DFT results

| Formula | System | Functional | Remark | Result |
|---|---|---|---|---|
| clean monoclinic ZrO2(-111) slab | N atom (bonded to N) of intact adsorbed N2O, adsorption density 0.75 nm⁻² | r²SCAN on r²SCAN+rVV10 geometries | - | Bader charge on N in the ground state 0.48 e |
| clean TiN(100) | surface N atom (bonded to 5 Ti, and to Zr of the adsorbate; 0.1 Å above the adsorbate-free surface's top heavy atom) beside the adsorbed product of the step Zr(NMe2)4 → Zr(NMe2)3* + NMe2*, adsorption density 0.86 nm⁻² | r²SCAN on r²SCAN+rVV10 geometries | the program warned about the relaxation's electronic state; the product may have lower forms | Bader charge on N in the ground state -1.92 e; Bader charge on core-ionised N, counting the hole's positive charge -1.59 e |
| AlN | missing nitrogen atom adjacent to a zinc substitutional on aluminum, charge +2, atom: N with 3 Al at 1.85 to 1.88 Å and 1 Zn at 1.93 Å, 1.9 Å from the defect | DFT (r2SCAN) | - | ground-state Bader charge of N -2.19 e; shift in the QTAIM atomic charge of N from its value in the defect-free crystal 0.22 e |
| β-Si3N4(0001) with 6.0 NH2 and 6.0 NH per nm² | N atom (in C4H13N2Si; bonded to 2 H and Si) of the adsorbed product of the step N-SiH2(NEt2)* + NH2 → N-SiH(NH2)(NEt2)* + H (earlier: SiH2(NEt2)2 binds at N-H and loses NEt2 as HNEt2), coverage 0.67 per nm² | r²SCAN on r²SCAN+rVV10 geometries | the product may have lower forms | Bader charge on N in the ground state -1.63 e; Bader charge on core-ionised N, counting the hole's positive charge -1.39 e; adsorbate Bader electron gain in the core-hole state (overstates charge transfer) 0.12 |
| Ge(100)-(2×1), with one OH and one H on each dimer, and every OH on the same side of the row | N atom (in C11H24HfN3; bonded to H, 2 C and Hf; donating an H bond to O) of reacted HfCp(NMe2)3 (turned into C11H24HfN3 (with H from the slab, on O)), coverage 0.78 per nm² | r²SCAN on r²SCAN+rVV10 geometries | other products may be lower | Bader charge on N in the ground state -1.17 e; Bader charge on core-ionised N, counting the hole's positive charge -1.20 e; adsorbate Bader electron gain in the core-hole state (overstates charge transfer) 0.11 |
| bare Ru(0001) | N atom (bonded to C and Mo, and to 2 Ru of the surface) of intact adsorbed Mo(NtBu)2(NMe2)2, coverage 0.63 per nm² | r²SCAN on r²SCAN+rVV10 geometries | partly dissociated, with a bond stretched by over 18% | Bader charge on N in the ground state -1.11 e; Bader charge on core-ionised N, counting the hole's positive charge -1.13 e; adsorbate Bader electron gain in the core-hole state (overstates charge transfer) 0.87 |
| adsorbate-free Ir(111) | N atom (bonded to 2 C and Zr; one of 2 alike) of intact adsorbed Zr(NEtMe)4, adsorption density 0.63 nm⁻² | r²SCAN on r²SCAN+rVV10 geometries | - | Bader charge on N in the ground state -1.26 e; Bader charge on core-ionised N, counting the hole's positive charge -1.19 e; adsorbate Bader electron gain in the core-hole state (overstates charge transfer) 0.57 |
| GaN | interstitial beryllium adjacent to a boron substitutional on gallium, charge state 0 | DFT (r2SCAN) | - | atoms-in-molecules (AIM) charge of one nitrogen atom 1.2 Å from the defect's center -2.08 e; N Bader charge (mean of 3 atoms, 2.0 Å from defect centre) -1.82 e; Ga Bader charge (mean of 2 atoms, 2.8 Å from defect centre) 1.61 e; atoms-in-molecules (AIM) charge of one gallium atom 3.0 Å from the defect's center 0.53 e; Ga Bader charge (mean of 2 atoms, 3.1 Å from defect centre) 1.61 e; Ga Bader charge (mean of 4 atoms, 3.3 Å from defect centre) 1.60 e |